Within r2SCAN+D4, PHF₂ in P1̄, No. 2 is found to have a ΔHf of -1.6 eV per atom.